First-principles data

tetragonal CuBS2 (101)/cubic HfO2 (110) heterojunction by r²SCAN+rVV10 with HSE06 band edges → valence offset (film less substrate) 2.09 eV, conduction offset (film less substrate) -0.61 eV
RhRu on amorphous SiO2 by r²SCAN (remark: a learned potential made the glass) → effective work function 4.322 eV, work function of the parted electrode 4.639 eV, unrelaxed work of separation 0.575 J/m²